Simulation summary

When an In atom (bonded to 5 O and 1 H; to 5 O without the defect; 2.17 Å from the defect) at an O vacancy holding one H (charge +1; as H on metal; the missing O was bonded to 3 In and 1 Zn; nearest metals In at 1.9 Å, In at 2.5 Å, In at 2.5 Å, Zn at 2.6 Å and In at 3.3 Å) in amorphous In-Ga-Zn oxide (In:Ga:Zn = 5:1:3) is calculated with LAK on r2SCAN geometries (remark: such values missed their lab check, which had only other elements; a learned potential made the glass; includes a lasting rearrangement of the glass; the sign means little, as η is near 1), the quadrupole coupling C_Q of ¹¹⁵In is 247 MHz. We ran r2SCAN+rVV10 on the etch step F2(g) → F (on a further Si) + F (on the site's own Si), with the surface's Si-Si (the named bond) parted (the first reaction of F2 near the Si-Si back bond of (*O)(*Si)(*SiH)SiH; O inserted in one of its back bonds) on Si(100)(2×1) with two H atoms per dimer (one on each Si) (cell area 1.18 nm²) and found that its zero-point correction to the reaction energy (from the separated reactants to the product) is 0.04 eV. When gaseous CH2=CMeCOOMe (name: methyl methacrylate) is calculated with ωB97X-D3(BJ), the Hirshfeld charge on the CH2 group is 0.03 e. We ran ωB97M(2)//PBE0-D3(BJ) on the gas-phase reaction Ti(OMe)4(NHMe2) → Ti(OMe)4 + HNMe2 (remark: not checked against measurements) and found that its bond dissociation enthalpy at 298 K is 64.4 kJ/mol. When a Ta dopant on an Al site (Ta_Al) in ordered In₀.₁₂₅Al₀.₈₇₅N (#8) (ordered compound, not a random alloy, Wyckoff site 4b, 4 × N at d_avg = 1.90 Å) is calculated with DFT-HSE06, the emission width at 300 K (hole capture at charge +1) is 0.64 eV. When homolytic cleavage of the Mo–S bond in gaseous MoS is calculated with B2GP-PLYP-D3(BJ)//ωB97X-D3(BJ) (remark: not checked against measurements), the bond dissociation energy at 0 K is 3.76 eV. We ran LAK on r2SCAN geometries on an O atom (bonded to 2 In and 2 Zn; 3.74 Å from the defect) at an O vacancy holding two H (charge +2; as one H on metal and a hydroxyl; the missing O was bonded to 2 In and 1 Ga; nearest metals Ga at 1.7 Å, In at 2.1 Å, Zn at 3.2 Å, In at 3.3 Å and Zn at 3.4 Å) in a-InGaZnO (In:Ga:Zn = 5:1:6) (remark: such values missed their lab check; a learned potential made the glass) and found that its quadrupole coupling C_Q of ¹⁷O is 1.75 MHz. We ran r2SCAN+rVV10 on one Kr atom in amorphous AlN (at one cell's lowest site, centred 0.79 Å from the nearest atom of the undisturbed glass, closest contact Kr to Al 2.55 Å, at rest) (remark: a learned potential made the glass; bonds of the glass change) and found that its harmonic wavenumber of the guest with the glass held still (highest mode) is 210 cm-1, its harmonic wavenumber of the guest with the glass held still (2nd highest mode) is 140 cm-1 and its harmonic wavenumber of the guest with the glass held still (3rd highest mode) is 120 cm-1. When the etch step Cl2(g) → Cl (near the surface, with no covalent bond to it) + Cl (on its neighbour Ge), with the surface's Ge-Ge parted (the first reaction of Cl2 near the Ge-Ge back bond of (*Ge)3GeCl) on (111) surface of germanium with one Cl atop every top-layer Ge atom (1.25 nm² supercell) is calculated with r2SCAN+rVV10 (remark: this method missed its lab check on barriers; another bond may react more easily; its electronic state is in doubt), the activation barrier (from the adsorbed state) is 1.54 eV, the transition-state energy (relative to the separated reactants) is 1.38 eV, the reverse barrier is 0.16 eV and the overall barrier (largest rise from any state to a later one) is 1.54 eV. When Mg on Zr's site in ZrO2 (P42/nmc) is calculated with DFT-HSE06 (remark: the host's gap may be too narrow), the transition level above valence band (+2/0) is 1.03 eV, the transition level below conduction band (+2/0) is 4.71 eV, the transition level above valence band (0/-2) is 1.68 eV and the transition level below conduction band (0/-2) is 4.05 eV. When the etch step (*O)2SiF(OH) + HF(g) + H2O(g) → (*O)2SiF2 + H2O(g) + H2O(g) (HF replacing OH, with H2O as the proton's relay) on OH-terminated a-SiO₂, 4.1 OH/nm² (starting geometry around one Si atom: Si-F bond of 1.59 Å, Si-O bonds of 1.59, 1.61 and 1.63 Å, in a cell of 1.45 nm²) is calculated with r2SCAN+rVV10 (remark: one patch of a glass that a learned potential made; one site of one small amorphous model; the reference surface relaxed to a lower form; the surface is metastable, as it has a lower form), the zero-point correction to the co-adsorption energy of both molecules before reaction is 0.20 eV and the zero-point correction to the reaction energy (from the separated reactants to the separated products) is 0.01 eV. When gaseous MoO2(OiPr) (name: isopropoxodioxomolybdenum) is calculated with binary-encounter-Bethe (BEB) theory on Hartree-Fock orbitals with an ωB97M-V threshold (remark: not checked against measurements; Hartree-Fock's electronic state may differ from DFT's), the total electron-impact ionization cross section at 10 eV is 0.0796 Å², the total electron-impact ionization cross section at 12 eV is 0.229 Å², the total electron-impact ionization cross section at 15 eV is 0.957 Å², the total electron-impact ionization cross section at 20 eV is 3.85 Å², the total electron-impact ionization cross section at 30 eV is 8.73 Å² and the total electron-impact ionization cross section at 50 eV is 13.3 Å².